DSH gives a gallium substitutional on aluminum (Ga$_{Al}$) in AlCdAsSe (R3m, #160) (site fraction 1/7) a calculated widest band gap in the vicinity of the Fermi level of 1.989 eV and a calculated HOMO-LUMO energy gap ΔE$_{HL}$ of 1.989 eV.
r2SCAN+SOC predicts that ordered Sc$_{0.2}$In$_{0.4}$Al$_{0.4}$N (Cm, #8) has a calculated band gap E$_{g}$ of 2.0 eV.
rev-vdW-DF2 gives the Pt$_{2}$Mo(100) surface (Immm, #71) (6.9 Å thick) (remark: doubtful: it includes the strain energy of another functional's geometry) a γ$_{surf}$ of 2.8 J/m2.
GGA-PBEsol predicts that neutral oxygen at an interstitial site (O$_{i}$) in W$_{7}$Ti (P4/mmm, #123) (Ti-rich limit, 32-atom supercell) has a ΔE$_{f}$ of -0.2 eV.